{"formula": "low-density a-InGaZnO4 model with ρ = 5.24 g·cm⁻³", "case": "Zn atom (bonded to 4 O at 1.88 to 1.98 Å), defect-free, melt-quenched sample 4", "xc": "r2SCAN meta-GGA", "remark": "such values missed their lab check; a learned potential made the glass", "⁶⁷Zn quadrupole coupling C_Q (eQV_zz/h) [MHz]": 19.4, "quadrupolar asymmetry": 0.51}
{"formula": "O vacancy in amorphous Ga–Zn–O with a cation ratio Ga:Zn of 1:1", "case": "mean over samples, Fermi level at the conduction band minimum, against ½O2", "xc": "DD-PBE0", "remark": "a learned potential made the glass; not checked against measurements", "E_f at the most stable site (q = +2) [eV]": 4.17, "E_f at the most stable site (q = 0) [eV]": 3.00}
{"formula": "NH(a) + O(a) → OH(a) + N(a) on Ru(10-15)", "xc": "RPBE//rev-vdW-DF2", "E_a relative to separately adsorbed reactants [eV]": 0.88}
{"formula": "aqueous conversion of [In(C2H3O2)2(H2O)4]⁺ (octahedral, singlet, ligand bound by 2 carboxyl O) to [In(C2H3O2)2(H2O)5]⁺ (pentagonal bipyramidal, singlet, ligand bound by 2 carboxyl O)", "case": "balanced by liquid water; ligand, in any protonation state: acetate", "xc": "ωB97M-V/SMD//B3LYP-D4 with no outer waters", "remark": "not checked against measurements", "Gibbs energy change under standard-state conditions at 25 °C [kJ/mol]": 19.3}
{"formula": "V_OH defect (one H inside an O vacancy) in a-In-Ga-Zn-O with In:Ga:Zn = 3:1:1", "xc": "HSE06 (relaxed in HSE06)", "remark": "a learned potential made the glass; not checked against measurements; in r2SCAN it would probably ionise first at some sites", "standard deviation across sites of the minimum activation energy for a single hop of H from a metal to a hydroxyl, in the +1 charge state [eV]": 0.37, "standard deviation of the minimum single-jump activation energy across sites (H hopping among metals, charge +1) [eV]": 0.64}
{"formula": "the gas-phase protolysis Al(CH3CH(CH3)O)(CH3)2 + HCl → Al(CH3CH(CH3)O)(CH3)Cl + CH4", "xc": "transition-state theory with Eckart tunneling on ωB97M-V//ωB97X-D3(BJ)", "remark": "this method missed its lab check on rates", "log10(k_∞/cm³ molecule⁻¹ s⁻¹) at 100 °C": -15.6, "log10(k_∞/cm³ molecule⁻¹ s⁻¹) at 200 °C": -15.3, "log10(k_∞/cm³ molecule⁻¹ s⁻¹) at 300 °C": -15.0, "log10(k_∞/cm³ molecule⁻¹ s⁻¹) at 400 °C": -14.8}
{"formula": "Cu on Ta's site in amorphous Ta40W35Si25", "case": "mean over sites", "xc": "r2SCAN meta-GGA", "remark": "not checked against measurements; a learned potential made the glass; only 1 site gave a value; sites were chosen for an easy hop of the host's atom", "binding energy of the solute–V_Ta pair at neighbouring sites (positive = bound) [eV]": 0.01, "energy barrier for hopping into an adjacent Ta vacancy [eV]": 0.43, "vacancy-hop activation energy relative to Ta self-diffusion (migration barrier difference minus binding energy) [eV]": -0.04}
{"formula": "gas-phase reaction [InMe2(OMe)]2 → 2 InMe2(OMe)", "xc": "a collision-limit estimate on CCSD(T)//PBE0-D3(BJ)", "remark": "not checked against measurements", "maximum possible log10 k∞ at 200 °C, k∞ in s⁻¹": -3.5, "maximum possible log10 k∞ at 300 °C, k∞ in s⁻¹": 0.5, "maximum possible log10 k∞ at 400 °C, k∞ in s⁻¹": 3.4}
{"formula": "amorphous indium gallium zinc oxide with an atomic ratio of In:Ga:Zn = 1:1:4", "case": "O atom (of a hydroxyl; neighbours Zn at 2.16 Å (which has 5 O), In at 2.20 Å (6 O), In at 2.26 Å (6 O); H at 0.977 Å; 0.98 Å from the defect) at interstitial H (charge +1; as a hydroxyl; nearest metals Zn at 2.5 Å, Zn at 2.5 Å, In at 2.6 Å, Zn at 2.7 Å and In at 2.7 Å)", "xc": "LAK with a full core hole on r²SCAN geometries", "remark": "such values missed their lab check; a learned potential made the glass; includes a lasting rearrangement of the glass", "shift in the O K-edge absorption threshold with respect to the same atom without the defect [eV]": 1.90, "defect-induced shift of the same atom's O K-edge absorption centroid [eV]": 1.05}
{"formula": "adsorbate-free Rh (111) facet", "case": "O atom (in O3Ru; bonded to Ru, and to Rh of the surface; one of 2 alike) of reacted RuO4 (split into O3Ru (on Rh) and O (on Rh)), adsorbed at a surface density of 1.01 × 10¹⁴ per cm²", "xc": "r²SCAN on r²SCAN+rVV10 geometries", "remark": "other products may be lower", "ground-state q_Bader(O) [e]": -0.73, "final-state Bader charge of O, including the core-hole charge [e]": -0.57, "gain in QTAIM electron population of the adsorbate due to the core hole (exaggerates the charge transfer)": 0.89}
{"formula": "a-SiO2 (4.1 OH/nm²)", "case": "Zr atom (in Cl2Zr; bonded to 2 Cl, and to 2 O of the surface) of the adsorbed product of the step O-H* + O-ZrCl3* → (O)2ZrCl2* + HCl (earlier: ZrCl4 binds at O-H and loses Cl as HCl), adsorbed at a surface density of 0.69 × 10¹⁴ per cm²", "xc": "HSE06 ΔSCF on r²SCAN+rVV10 geometries", "remark": "its lab check passed, but had no case like this; one small patch, and a learned potential made the glass; the surface is metastable, as it has a lower form; its calibration, in a metal, may not carry over; the product may have lower forms; less sure for a transition metal in a compound", "E_B(Zr 3d5/2) (adsorbate-free surface E_vac = 0, calibrated to one experimental line) [eV]": 188.62}
{"formula": "the gas-phase dissociative electron attachment e⁻ + CF3CH2CHF2 → CHF2CH2CF2 + F⁻", "case": "parent molecule: 1,1,1,3,3-pentafluoropropane", "xc": "CCSD(T)//ωB97X-D3(BJ)", "remark": "not checked against measurements", "thermochemical threshold at 0 K [eV]": 2.06}
{"formula": "reactant-side complex (gas-phase ligand exchange, MoCl5 + AlH(CH3)2 → MoHCl4 + Al(CH3)2Cl)", "case": "multiplicity: doublet", "xc": "ωB97X-D3(BJ)", "Al–Cl distance (bond formed in the reaction) [Å]": 2.49, "Al-Cl Mayer bond order (bond formed by the reaction)": 0.33}
{"formula": "the reaction HCN* → CH* + N* on Al/Sc-terminated Al3Sc(111)", "xc": "rev-vdW-DF2", "carbon-nitrogen distance in the activated complex (bond being broken) [Å]": 2.14, "modulus of the imaginary harmonic frequency of the transition structure on a rigid slab [cm⁻¹]": 444, "q_Bader(ads) at the TS [e]": -3.27, "ΔZPE‡ (forward) [eV]": -0.05}
{"formula": "zincblende Al0.67Sc0.33N doped with O on 12.5% of anion sites and compensated by vacancies on 4.17% of cation sites", "case": "0 GPa, Al30Sc16N42O6 quasirandom supercell, single configuration", "xc": "DFT (PBEsol)", "remark": "not checked against measurements", "a-axis lattice parameter [Å]": 4.517}
{"formula": "4H-SiC", "case": "V(Si)-As(Si), 4H polytype, charge -1, spin 1, on the quasi-cubic site of Si and the quasi-cubic site of Si, about C1 symmetry, nucleus: Si with 4 C at 1.83 to 1.90 Å, 1.83 Å from the atom with the most spin, the lower in isotropic coupling's size of 2 such", "xc": "PBEsol on HSE06 geometries", "net unpaired spin inside the atomic Voronoi polyhedron [electrons]": 0.009}
{"formula": "wurtzite GaN", "case": "H(i)-Si(Ga), charge 0, Cs symmetry, local vibrational mode: the 4th highest of 11", "xc": "r2SCAN meta-GGA", "remark": "may lie within the host's longitudinal optical band", "²⁸Si→³⁰Si isotope shift of the harmonic frequency for the defect's Si atom [cm⁻¹]": -4.9, "harmonic wavenumber shift Δν for ¹⁵N-for-¹⁴N substitution at one nitrogen atom 1.82 Å from the defect's silicon [cm⁻¹]": -5.7}
{"formula": "Ni(CH3CH(CH3)NCHCHNC(CH3)CH3)* → Ni* + CH3CH(CH3)NCHCHNC(CH3)CH3* over the Al/Ni-terminated NiAl (110) surface", "xc": "harmonic transition-state theory on rev-vdW-DF2", "remark": "this method missed its lab check on barriers; an earlier saddle may be higher; the saddle is mainly another motion than the bond's breaking", "log10 k_fwd (s⁻¹) at 200 °C": 5.6, "log10 k_fwd (s⁻¹) at 300 °C": 6.6, "log10 k_fwd (s⁻¹) at 400 °C": 7.3, "log10(k_rev/s⁻¹) at 300 °C, per site at unit coverages": 9.6}
{"formula": "gas-phase proton-transfer reaction MoOCl3 + HI → MoOCl2I + HCl", "xc": "r²SCAN-D4//ωB97X-D3(BJ)", "remark": "the same calculation in ωB97M-V missed its lab check on activation energies; the saddle lies below the separated products", "ΔH‡(298 K) relative to separated reactants on the doublet surface [kJ/mol]": -16.5}
{"formula": "MeSO3H adsorbed on amorphous Si3N4 with 4.3 NH2 and 4.3 NH per nm²", "case": "coverage 0.86 per nm², reacted: split into CH3SO3 (on Si) and H (on N), 1 O-H bond opened", "xc": "r²SCAN+rVV10", "remark": "not checked against measurements; one small patch, and a learned potential made the glass; the surface is metastable, as it has a lower form; other products may be lower", "adsorption energy of the reacted state relative to the gas-phase molecule (negative if exothermic) [eV]": -2.02}
{"formula": "monoclinic Hf0.5Zr0.5O2 of space group P21/c doped with Gd (6.25% of cation sites) and Ga (6.25% of cation sites), compensated by vacancies on 3.12% of O sites", "case": "0 GPa, Hf14Zr14Gd2Ga2O62 quasirandom supercell, single configuration", "xc": "DFT (PBEsol)", "⟨ε^S⟩, static relative permittivity": 19.8, "minimum principal value of the static relative permittivity tensor at fixed strain": 16.8, "ε_2^S (static, ε_1^S ≤ ε_2^S ≤ ε_3^S, principal values)": 21.2, "largest principal static dielectric constant at fixed strain": 21.5}
{"formula": "the aqueous cleavage of the Ge-Cl bond of Ge(OH)3-Cl by acid hydrolysis with H3O⁺", "case": "3 further explicit waters, etchant at 1 mol/L, associative path", "xc": "ωB97M-V/SMD//B3LYP-D4", "remark": "this method missed its lab check; probably too high, as the hydronium must stay beside the bond", "Gibbs free energy of the reactant complex relative to the separated reactants at 25 °C [kJ/mol]": 31.9, "G(TS1) − G(separated reactants) for Ge–O formation at 25 °C [kJ/mol]": 45.8, "Gibbs free energy of the first intermediate (adduct) relative to the separated reactants at 25 °C [kJ/mol]": 42.5, "ΔG of the second intermediate vs. separated reactants (adduct, 25 °C) [kJ/mol]": 71.5, "ΔG(TS3, Ge–Cl cleavage) vs. separated reactants at 25 °C [kJ/mol]": 77.4, "Gibbs free energy of the product complex relative to the separated reactants at 25 °C [kJ/mol]": 54.7}
{"formula": "2H-WSe2", "sg": "P63/mmc, hexagonal", "case": "Bi(W) defect, under the most favourable growth conditions for the dopant, Δμ_Bi = -1.09 eV and Δμ_W = -1.83 eV relative to the elemental phases", "xc": "r²SCAN+rVV10 with HSE06 band edges", "remark": "not checked against measurements", "formation energy in the +1 charge state with the Fermi level at the valence band maximum [eV]": 4.19, "formation energy in the -2 charge state with the Fermi level at the valence band maximum [eV]": 6.01, "formation energy in the -3 charge state with the Fermi level at the valence band maximum [eV]": 7.62}
{"formula": "reconstructed fluorinated wurtzite ZnO(10-10) surface bearing F, after replacement of 0.7 O atoms per nm² with 2 F each", "case": "reaction O(surface) + F2(g) → 2 F(surface) + 1/2 O2(g), 1.34 nm² surface cell", "xc": "r²SCAN+rVV10", "remark": "not checked against measurements; a rebuilt layer, which a real surface needn't reach", "ΔE_r averaged over coverage from 0 to this value [eV]": -4.85}